Formula, Symmetry, Functional, Largest lasting moment of a d shell in the paramagnet [μB], Largest instantaneous moment of a d shell [μB]
Ca2PdO4, Cmmm, PBEsol+DMFT, 0.027, 1.108